First-principles data

AlN(0001) with three F for every four top Al atoms, ligand transfer F* + Hacac → acac* + HF, which hands acac to a top Al atom (originally bonded to 3 N and 3 F), 1.33 nm² cell by r²SCAN+rVV10 (remark: other bonds change too; the polar slab has an unscreened field; the product has a lower form) → ZPE correction to the reaction energy (separated reactants → separated products) -0.10 eV
otherwise H-passivated Ge(110) surface, reaction CH3* + H* → CH4(g) (recombinative desorption) at two top atoms that face each other across a trough (Ge-CH3 and Ge-H), 1.36 nm² cell by r²SCAN+rVV10 (remark: a state with two lone dangling bonds may have a lower, spin-polarized form) → ZPE contribution to the reaction energy, taken to the separated products 0.02 eV
fluorinated β-Ga$_{2}$O$_{3}$ (010) surface with an F coverage of 11.6 nm⁻², ligand transfer F* + Zn(CH3)2 → CH3* + ZnF(CH3), which hands CH3 to a top Ga atom (originally bonded to 3 F and 2 O), 1.37 nm² cell by r²SCAN+rVV10 (remark: the product has a lower form; the surface is metastable, as it has a lower form) → ZPE correction to the reaction energy (separated reactants → separated products) 0.04 eV
F-terminated m-ZrO$_{2}$($\bar{1}$11) (18.0 F nm⁻²), ligand transfer F* + SnCl4 → Cl* + SnFCl3, which hands Cl to a top Zr atom (originally bonded to 5 F and 3 O), 1.33 nm² cell by r²SCAN+rVV10 (remark: the ligand ends on another atom; the starting site has a lower form; the surface is metastable, as it has a lower form) → ZPE correction to the reaction energy (separated reactants → separated products) -0.01 eV
F-terminated m-HfO$_{2}$($\bar{1}$11) (18.3 F nm⁻²), ligand transfer F* + B(OCH3)3 → OCH3* + BF(OCH3)2, which hands OCH3 to a top Hf atom (originally bonded to 5 F and 3 O), 1.31 nm² cell by r²SCAN+rVV10 (remark: other bonds change too; the product has a lower form; the starting site has a lower form; the surface is metastable, as it has a lower form) → ZPE correction to the reaction energy (separated reactants → separated products) -0.01 eV
P-doped silica glass (PSG, atomic P/Si = 1/8, Si$_{32}$P$_{4}$O$_{74}$ supercell), reaction P-O + CH3OH → P-OCH3 + H-O of one molecule with one P-O bond, at one 1.56 Å bond picked as typical, with the attacked P bonded to 4 O, and the leaving O to 1 P and 1 Si at an angle of 124° to the bond by r²SCAN+rVV10 (remark: the glass is a bond-switching model; the search may have missed a lower form) → ZPE-corrected minus uncorrected reaction energy (both measured from the free gas and the empty glass) 0.06 eV
amorphous CaMgSi$_{2}$O$_{6}$ network, reaction Ca-O + H2 → Ca-H + H-O of one molecule with one Ca-O bond, at one 2.36 Å bond picked as typical, with the attacked Ca bonded to 6 O, and the leaving O to 1 Si, 1 Mg and 1 Ca at angles of 104° and 129° to the bond by r²SCAN+rVV10 (remark: a learned potential made the glass; other bonds change too; the attacked bond doesn't fully break) → ZPE-corrected minus uncorrected reaction energy (both measured from the free gas and the empty glass) 0.21 eV
mono-F-terminated Si(100)-(2×1) (one F bonded to each dimer atom), etch step (*O)(*Si)(*SiF)SiF + F(g) → (*O)(*SiF)SiF2 + *Si• (F• breaking the Si-Si back bond; O inserted in one of its back bonds), 1.18 nm² cell by r²SCAN+rVV10 (remark: its electronic state is in doubt) → ΔZPE of reaction (separated reactants → product) 0.06 eV
(101)-oriented alpha-cristobalite SiO$_{2}$ with a silanol number of 4.9 OH/nm2 (all single silanols), reaction O-Zr(C5H5)(NMe2)2* + O → O-Zr(C5H5)(NMe2)(NMeCH2)* + OH (hydrogen abstraction by a radical; following O-H* + ZrCp(NMe2)3 → O-Zr(C5H5)(NMe2)2* + HNMe2; the grafted Zr is bonded to one O of the surface), 1.63 nm² cell by r²SCAN+rVV10 → ZPE correction to the reaction energy from separated reactants to separated products -0.15 eV
amorphous HfSiO4, reaction Si-O + CH3OH → Si-OCH3 + H-O of one molecule with one Si-O bond, at one 1.6 Å bond picked for a low transition state, with the attacked Si bonded to 4 O, and the leaving O to 2 Si at an angle of 130° to the bond by r²SCAN+rVV10 (remark: a learned potential made the glass; the molecule splits at another bond first; the attacked bond doesn't fully break) → ZPE-corrected minus uncorrected reaction energy (both measured from the free gas and the empty glass) 0.11 eV
silicon-rich hydrogenated amorphous silicon nitride (SiN:H) with 13% H (modelled as Si52N56H16), reaction Si-H + HBr → Si-Br + H2 of one molecule with one Si-H bond, at one 1.48 Å bond picked as typical, with the attacked Si bonded to 1 H, 2 N and 1 Si, and the leaving H to 1 Si by r²SCAN+rVV10 (remark: the glass is a bond-switching model) → zero-point contribution to the reaction energy (referenced to the isolated molecule and the empty glass, by-product in the gas phase) -0.09 eV
amorphous Si$_{3}$N$_{4}$ slab bearing 4.3 NH$_{2}$ and 4.3 NH per square nanometer of surface, etch step (*N)SiF3 + H2O(g) → *NH + SiF3(OH)(g) (H2O breaking the last Si-N back bond; once the site has reacted with 2 HF), at the Si that starts bonded to F at 1.57, F at 1.58, F at 1.59 and N at 1.68 Å, whose 1.68 Å bond breaks, 1.16 nm² cell by r²SCAN+rVV10 (remark: its edge-sharing tetrahedra may be unusually reactive; one patch of a glass that a learned potential made; one site of one small amorphous model; the reference surface relaxed to a lower form; the surface is metastable, as it has a lower form) → ZPE correction to the reaction energy (separated reactants → separated products) 0.05 eV
amorphous MgSiO$_{3}$ network, reaction Si-O + HBr → Si-Br + H-O of one molecule with one Si-O bond, at one 1.66 Å bond picked for a low transition state and for a low product, with the attacked Si bonded to 4 O, and the leaving O to 1 Si and 2 Mg at angles of 93° and 115° to the bond by r²SCAN+rVV10 (remark: a learned potential made the glass; other bonds change too; the molecule splits at another bond first; the attacked bond doesn't fully break; counted from a lower form of the glass) → ZPE-corrected minus uncorrected reaction energy (both measured from the free gas and the empty glass) 0.16 eV
uncovered Pt(111) surface, reaction B2H6 → H* + B2H5* (dissociative adsorption), 1.07 nm² cell by r²SCAN+rVV10 (remark: its electronic state is in doubt; other bonds change too) → ΔZPE of reaction (separated reactants → product) -0.17 eV
clean Si(001)-2×1, strained by +3.0% in its plane, reaction In (second layer) + Si (top layer) → In (top layer) + Si (second layer) (direct exchange between the top two layers; the two bonded atoms swap places directly, with no adatom or vacancy to help), 2.51 nm² cell by r²SCAN+rVV10 (remark: a bare dimer is flat rather than buckled in some state; on this stretched face a flat dimer may be lower) → zero-point correction to ΔE$_{rxn}$ 0.01 eV
clean Cu$_{2}$O(111) surface, etch step HCl(g) → Cl (on 1 Cu) + H (on 1 O), with the surface's Cu-Cu formed, and Cu-Cu parted (HCl splitting its H-Cl bond, starting over Cu and O), 1.24 nm² cell by r²SCAN+rVV10 (remark: the surface is metastable, as it has a lower form) → ΔZPE of reaction, from isolated reactants to product 0.14 eV